[r²SCAN+SOC] Zn4SSe2Te (space group R3m): ΔHf = -0.77 eV/atom
[DFT-r2SCAN] Ti2NbGe3 (space group P-6m2): ΔHf = -0.36 eV/atom
[DFT-HSE06] Ta3W2 (space group R-3m): ΔHf = -0.10 eV/atom
[DFT-r2SCAN] ScTi5 (space group P-62m): ΔHf = 0.03 eV/atom
[DFT (LDA)] CaZn3O4 (space group P-4m2): ΔHf = -2.01 eV/atom
[PET-OMAD-S (machine-learned potential)] Al4BSb5 (space group Imm2): ΔHf = 0.05 eV/atom
[DFT-r2SCAN] Hf2SiN4 (space group P-3m1): ΔHf = -1.09 eV/atom
[SevenNet-l3i5 (machine-learned potential)] In3Al2NAs4 (space group Imm2): ΔHf = -0.31 eV/atom
[r²SCAN+D3(BJ)-ATM] ZnGa2GeO6 (space group P-3m1): ΔHf = -1.77 eV/atom
[DFT-r2SCAN] Rb4HCl3 (space group Cmmm): ΔHf = -1.73 eV/atom
[DFT (LDA)] CsPbBr3 (space group Cmcm) (remark: doubtful: it relaxed to a cell whose proportions differ from the given one's by over 8%): ΔHf = -1.60 eV/atom
[PET-OMAD-S (machine-learned potential)] NbMo2 (space group Fmmm): ΔHf = -0.05 eV/atom